crystal, case, theory, remark, result
Σ41 (540)[001] symmetric tilt grain boundary in bcc Mo, -, GGA-PBEsol, not checked against measurements, work of separation 5.17 J/m2
Σ89 (994)[1-10] symmetric tilt grain boundary in bcc Ta, -, RPBE, not checked against measurements; may depend on the cell's size, work of separation 3.71 J/m2
Σ83 (119)[1-10] symmetric tilt grain boundary in diamond-cubic C, -, GGA-PBEsol, not checked against measurements; a lower structure may exist; may not be converged, work of separation 7.39 J/m2
Σ83 (119)[1-10] symmetric tilt grain boundary in fluorite NiSi2, -, RPBE, not checked against measurements, work of separation 1.89 J/m2
fcc Al Σ3 (11 11 -1)/(115) [1-10] asymmetric tilt grain boundary, -, r2SCAN meta-GGA, not checked against measurements, work of separation 1.85 J/m2
the Σ7 (321)[-111] symmetric tilt grain boundary in rock-salt HfN, -, GGA-PBEsol, not checked against measurements, work of separation 3.09 J/m2
Σ41 (338)[1-10] symmetric tilt grain boundary in bcc W, -, GGA-PBEsol, not checked against measurements, work of separation 5.64 J/m2
(22-47) twin boundary in WC-type TaN, -, GGA-PBEsol, not checked against measurements; a lower structure may exist, work of separation 4.13 J/m2
the (1 1 10)[1-10] symmetric tilt grain boundary in C11b MoSi2, -, RPBE, not checked against measurements, work of separation 2.54 J/m2
Σ11 [1-10] asymmetric tilt boundary with (995)/(-3 -3 13) boundary planes in FCC Ir, -, RPBE, not checked against measurements, work of separation 3.86 J/m2
fcc Rh(111)/Rh(111) interface with 28.4 × 10¹⁴ O atoms/cm² between the two sides, "listed bottom first, close-packed rows parallel across the junction, the two leads twinned", GGA-PBEsol, the same calculation in r2SCAN missed its lab check; an idealized interface; the parted faces rebuild, smallest work of separation among the possible fracture planes 1.00 J/m2
MnP-type NiSi(010)/3.5 O atoms per nm²/MnP-type NiSi(010) junction, "bottom-to-top order, close-packed directions parallel", RPBE, the same calculation in r2SCAN missed its lab check; an idealized interface; the parted faces rebuild; a lower structure may exist, smallest work of separation among the possible fracture planes 2.09 J/m2
the CsCl-type NiAl(110) / 27.6 O atoms per nm² / CsCl-type NiAl(110) junction, "listed from the bottom up, close-packed rows parallel", RPBE, the same calculation in r2SCAN missed its lab check; an idealized interface; the parted faces rebuild; a lower structure may exist, smallest work of separation among the possible fracture planes 1.52 J/m2
Σ9 (221)[1-10] symmetric tilt grain boundary in CsCl-type IrAl, -, GGA-PBEsol, not checked against measurements, work of separation 3.56 J/m2
N-intercalated hcp Ru(0001) / hcp Ru(0001) junction at 3.5 N atoms per nm², "bottom-to-top order, close-packed directions parallel", r2SCAN meta-GGA, this method missed its lab check; an idealized interface, smallest work of separation among the possible fracture planes 4.23 J/m2
the Σ7 (21-30) twin boundary in WC-type MoP, -, RPBE, not checked against measurements, work of separation 3.27 J/m2
the Σ5 (210) twin boundary in B20 CoSi, -, GGA-PBEsol, not checked against measurements, work of separation 3.78 J/m2
twin boundary on the (-301) plane of β-Ga2O3, -, HSE06 hybrid DFT, not checked against measurements, work of separation 1.17 J/m2
the (201) twin boundary in C54 TiSi2, with a the shortest axis and c the longest, RPBE, not checked against measurements, work of separation 2.26 J/m2
Σ9 (114)[1-10] symmetric tilt grain boundary in rock-salt ZrN, -, r2SCAN meta-GGA, not checked against measurements, work of separation 2.00 J/m2
(102) twin boundary in the monoclinic phase of HfO2, -, r2SCAN meta-GGA, not checked against measurements, work of separation 2.18 J/m2
the Σ3 (33-1)/(1 1 13)[1-10] asymmetric tilt grain boundary in diamond-cubic Si, -, GGA-PBEsol, not checked against measurements; may not be converged, work of separation 2.56 J/m2
θ-CuAl2(110) homojunction with Al/Al2 terminations and an interfacial Cl coverage of 8.2 atoms nm⁻², "bottom-to-top order, close-packed directions parallel", r2SCAN meta-GGA, this method missed its lab check; an idealized interface; a small or negative work is unsure, smallest work of separation among the possible fracture planes 0.03 J/m2
the hcp Ru(0001) / 7.3 N atoms per nm² / CsCl-type NiAl(110) junction, "listed from the bottom up, matched at 13:7 surface cells, strained by up to 1.1%, close-packed rows parallel", GGA-PBEsol, the same calculation in r2SCAN missed its lab check; an idealized interface; the parted faces rebuild; a lower structure may exist, smallest work of separation among the possible fracture planes 2.82 J/m2
Σ13 (320)[001] symmetric tilt grain boundary in rock-salt MgO, -, HSE06 hybrid DFT, not checked against measurements, work of separation 1.38 J/m2
(21-34)-twin boundary in A3-structured Ti, -, GGA-PBEsol, not checked against measurements; the boundary is a wide layer, work of separation 3.92 J/m2
symmetrical tilt grain boundary (10-12)[1-210] in hcp rhenium, -, r2SCAN meta-GGA, not checked against measurements, work of separation 6.41 J/m2
the Σ3 (111)[1-10] symmetric tilt grain boundary in CsCl-type RuAl, -, RPBE, not checked against measurements, work of separation 3.87 J/m2
Σ3 (22-1)//(001) asymmetric [1-10] tilt boundary of a rock-salt TiC bicrystal, -, GGA-PBEsol, not checked against measurements, work of separation 3.56 J/m2
Σ9 (111)/(-1-15)[1-10] asymmetric tilt grain boundary in CsCl-type RhAl, -, GGA-PBEsol, not checked against measurements, work of separation 3.40 J/m2
the coincidence interface of Si-terminated CoSi2(111) with N-terminated wurtzite AlN(000-1), "matched at 9:13 surface cells, rotated by 13.9°, AlN strained by 0.7% and 0.7%", GGA-PBEsol, the same calculation in r2SCAN missed its lab check; an idealized interface, work of separation with each face keeping its interfacial atoms 3.56 J/m2
Σ9(552)/(-1-12)[1-10] asymmetric tilt grain boundary of fcc copper, -, r2SCAN meta-GGA, not checked against measurements; may depend on the cell's size, work of separation 2.76 J/m2